First-principles data

Co(H₂O)₆²⁺ (aq), quartet state, octahedral geometry; B3LYP-D4/C-PCM with 12 explicit outer waters; mean Co–O(H2O) bond length 2.141 Å; average number of hydrogen bonds donated to outer-sphere water molecules 12; average number of hydrogen bonds accepted from outer-sphere water molecules 4.3